With r2SCAN, we obtain for As2Mg (I4122, No. 98) a ρ of 3.99 g/cm3, an energy above the lowest-energy combination of other phases of 45 meV per atom and an E_coh of 2.90 eV per atom. With r2SCAN+U, we obtain for O5PbTi2 (Pmmn, No. 59) a ρ of 5.79 g/cm3 and an energy above the lowest-energy combination of other phases of 45 meV per atom. With r2SCAN+rVV10, we obtain for Cd5OS4 (P21, No. 4) a ρ of 5.13 g/cm3, an energy above the lowest-energy combination of other phases of 35 meV per atom and an E_coh of 3.04 eV per atom. Calculations on AlC2Cr3 MAX phase with PBEsol yield a ρ of 5.70 g/cm3, an energy above the lowest-energy combination of other phases of 80 meV per atom and a DOS at the Fermi level of 0.78 per eV per atom.